Calculated properties

Calculations on Sc4GaAlN2 (P-6m2) with GGA-PBEsol yield an elastic tensor component C33 of 227.5 GPa, an elastic tensor component C44 of 75.68 GPa, a polycrystalline Poisson's ratio ν (Hill average) of 0.216, a v_L (polycrystal) of 7.373 km/s, a shear sound speed (polycrystalline) of 4.436 km/s and an elastic Debye temperature θ_D of 584.4 K.
With GGA-PBEsol, we obtain for CsHgInCl₆ (P312) an elastic tensor component C33 of 16.52 GPa, an elastic tensor component C44 of 5.84 GPa, a polycrystalline Poisson's ratio ν (Hill average) of 0.358, a v_L (polycrystal) of 2.487 km/s, a shear sound speed (polycrystalline) of 1.171 km/s and an elastic Debye temperature θ_D of 121.5 K.
Calculations on Zr₄GaSi (I422) with r²SCAN yield an elastic tensor component C33 of 223.2 GPa, an elastic tensor component C44 of 100.5 GPa, a polycrystalline Poisson's ratio ν (Hill average) of 0.230, a v_L (polycrystal) of 5.923 km/s, a shear sound speed (polycrystalline) of 3.509 km/s and an elastic Debye temperature θ_D of 427.2 K.
With GGA-PBEsol, we obtain for Rh4CuAl5 (P4/mmm) an elastic tensor component C33 of 281.7 GPa, an elastic tensor component C44 of 116.3 GPa, a polycrystalline Poisson's ratio ν (Hill average) of 0.275, a v_L (polycrystal) of 6.511 km/s, a shear sound speed (polycrystalline) of 3.626 km/s and an elastic Debye temperature θ_D of 510.1 K.
Calculations on Y3CoAl3Sn2 (P-62m) with GGA-PBEsol yield an elastic tensor component C33 of 162.2 GPa, an elastic tensor component C44 of 86.46 GPa, a polycrystalline Poisson's ratio ν (Hill average) of 0.213, a v_L (polycrystal) of 5.392 km/s, a shear sound speed (polycrystalline) of 3.257 km/s and an elastic Debye temperature θ_D of 390.0 K.
With GGA-PBEsol, we obtain for WPt₉In₂ (P4/mmm) an elastic tensor component C33 of 323.4 GPa, an elastic tensor component C44 of 101.2 GPa and a polycrystalline Poisson's ratio ν (Hill average) of 0.341.
With GGA-PBEsol, we obtain for MgAl2SnAs4 (I-42m) an elastic tensor component C33 of 87.36 GPa, an elastic tensor component C44 of 37.84 GPa, an ω_max(Γ) of the simulation cell of 347.5 cm^-1, a polycrystalline Poisson's ratio ν (Hill average) of 0.297, a v_L (polycrystal) of 4.921 km/s and a shear sound speed (polycrystalline) of 2.643 km/s.
With GGA-PBEsol, we obtain for YTi₂Al₄ (I4/mmm) an elastic tensor component C33 of 152.6 GPa, an elastic tensor component C44 of 71.43 GPa, a polycrystalline Poisson's ratio ν (Hill average) of 0.232, a v_L (polycrystal) of 6.970 km/s, a shear sound speed (polycrystalline) of 4.118 km/s and an elastic Debye temperature θ_D of 518.4 K.
Calculations on LaIr2PdAl4 (R-3m) with GGA-PBEsol yield an elastic tensor component C33 of 153.8 GPa, an elastic tensor component C44 of 62.86 GPa, a polycrystalline Poisson's ratio ν (Hill average) of 0.270, a v_L (polycrystal) of 4.835 km/s, a shear sound speed (polycrystalline) of 2.713 km/s and an elastic Debye temperature θ_D of 347.6 K.
With r²SCAN, we obtain for RhAg2Zn3 (P4/mmm) an elastic tensor component C33 of 133.5 GPa, an elastic tensor component C44 of 66.84 GPa, a polycrystalline Poisson's ratio ν (Hill average) of 0.333, a v_L (polycrystal) of 4.340 km/s, a shear sound speed (polycrystalline) of 2.174 km/s and an elastic Debye temperature θ_D of 295.6 K.
With HSE, we obtain for SrIr₂SnSb (P4/nmm) an elastic tensor component C33 of 198.3 GPa, an elastic tensor component C44 of 50.93 GPa and a polycrystalline Poisson's ratio ν (Hill average) of 0.350.
Calculations on ZrTiGe (I4/mmm) with GGA-PBEsol yield an elastic tensor component C33 of 285.3 GPa, an elastic tensor component C44 of 85.72 GPa and a polycrystalline Poisson's ratio ν (Hill average) of 0.288.
With GGA-PBEsol, we obtain for AuCu4 (I4/mmm) an elastic tensor component C33 of 167.2 GPa, an elastic tensor component C44 of 84.83 GPa, a polycrystalline Poisson's ratio ν (Hill average) of 0.391, a v_L (polycrystal) of 4.283 km/s, a shear sound speed (polycrystalline) of 1.816 km/s and an elastic Debye temperature θ_D of 262.9 K.
Calculations on Zr4NbGa3 (I4/mcm) with r²SCAN yield an elastic tensor component C33 of 189.8 GPa, an elastic tensor component C44 of 32.31 GPa, a polycrystalline Poisson's ratio ν (Hill average) of 0.316, a v_L (polycrystal) of 5.192 km/s, a shear sound speed (polycrystalline) of 2.693 km/s and an elastic Debye temperature θ_D of 334.9 K.
Calculations on YRh4Ge2 (P42/mnm) with GGA-PBEsol yield an elastic tensor component C33 of 303.9 GPa, an elastic tensor component C44 of 81.24 GPa and a polycrystalline Poisson's ratio ν (Hill average) of 0.347.
With GGA-PBEsol, we obtain for SrPt2GaAl (I-4m2) an elastic tensor component C33 of 146.1 GPa, an elastic tensor component C44 of 38.70 GPa, a polycrystalline Poisson's ratio ν (Hill average) of 0.379, a v_L (polycrystal) of 3.784 km/s, a shear sound speed (polycrystalline) of 1.670 km/s and an elastic Debye temperature θ_D of 208.2 K.